First-principles data

With hybrid DFT (HSE06), we obtain for rhombohedral AgInSn (R3m) (remark: doubtful: it includes the strain energy of another functional's geometry) a formation energy from the elements of 0.1 eV/atom.
With DFT-PBEsol, we obtain for monoclinic Ba8Pt3Pd2 (C2/m) a formation energy from the elements of -0.5 eV/atom.
Calculations on Sb4As2SeS2 (C2/m) with SevenNet-l3i5 (machine-learned potential) (remark: doubtful: it relaxed to a cell whose proportions differ from the given one's by over 8%) yield a formation energy from the elements of -0.1 eV/atom.
Calculations on orthorhombic Mg3SiGe (Pmc21) with DFT (r2SCAN) yield a formation energy from the elements of -0.1 eV/atom.
With DFT (LDA), we obtain for orthorhombic iridium monoboride (Pnma) (remark: doubtful: it includes the strain energy of another functional's geometry) a formation energy from the elements of -0.2 eV/atom.
With PET-MAD-S 1.6 (machine-learned potential), we obtain for monoclinic Cd3S2Se (Cc) a formation energy from the elements of -0.8 eV/atom.
Calculations on tetragonal Sc3Rh2Ag (P4/mmm) with hybrid DFT (HSE06) (remark: doubtful: it includes the strain energy of another functional's geometry) yield a formation energy from the elements of -0.9 eV/atom.
With DFT-PBEsol, we obtain for tetragonal Fe2ZnAl (I-4m2) a formation energy from the elements of -0.1 eV/atom.
Calculations on monoclinic BaLaAgS3 (P21/m) with vdW-DF2 (remark: doubtful: it includes the strain energy of another functional's geometry) yield a formation energy from the elements of -1.8 eV/atom.
With SCAN+rVV10, we obtain for B19 TiAu (Pmma) (remark: doubtful: it includes the strain energy of another functional's geometry) a formation energy from the elements of -0.7 eV/atom.
With MACE-MPA-0+D3(BJ) (machine-learned potential), we obtain for SnGe2SiTe5S3 (P1) a formation energy from the elements of -0.2 eV/atom.
Calculations on monoclinic In3Ga5Al2P6As4 (C2) with hybrid DFT (HSE06) yield a formation energy from the elements of -0.5 eV/atom.
Calculations on tetragonal BaTiNiAs2 (I-4m2) with MS1 (remark: doubtful: it includes the strain energy of another functional's geometry) yield a formation energy from the elements of -0.9 eV/atom.
Calculations on an ultrathin sheet of tetragonal H4NBr (layer count 1) with PET-OMat-S+D3(BJ) (machine-learned potential) yield a formation energy from the elements of -0.7 eV/atom.
Calculations on monoclinic Hf2STe3 (C2/m) with PET-MAD-S 1.6 (machine-learned potential) (remark: doubtful: it includes the strain energy of another functional's geometry) yield a formation energy from the elements of -1.2 eV/atom.
With DFT (LDA), we obtain for Ni2SnSb (Pmmn) (remark: doubtful: it includes the strain energy of another functional's geometry) a formation energy from the elements of -0.3 eV/atom.
With TM, we obtain for tetragonal YRhNiB2C (I-4m2) (remark: doubtful: it includes the strain energy of another functional's geometry) a formation energy from the elements of -0.6 eV/atom.
With DFT-PBEsol, we obtain for orthorhombic CsRb3F8 (Immm) a formation energy from the elements of -1.7 eV/atom.
Calculations on Ta2PdAl3 (P63/mmc) with PET-OMAD-S (machine-learned potential) yield a formation energy from the elements of -0.5 eV/atom.
With DFT (r2SCAN), we obtain for orthorhombic TiPt (Pnma) (remark: doubtful: it includes the strain energy of another functional's geometry) a formation energy from the elements of -1.0 eV/atom.
With DFT (r2SCAN), we obtain for hexagonal Sc3IrGa2Al3 (P-62m) a formation energy from the elements of -0.9 eV/atom.
Calculations on orthorhombic BaSrSi (Pnma) with hybrid DFT (HSE06) yield a formation energy from the elements of -0.4 eV/atom.
With DFT-PBEsol, we obtain for monoclinic LuHOS (P21/m) a formation energy from the elements of -2.1 eV/atom.
With OFR2, we obtain for W2Co (I4/mcm) (remark: doubtful: it includes the strain energy of another functional's geometry) a formation energy from the elements of 0.0 eV/atom.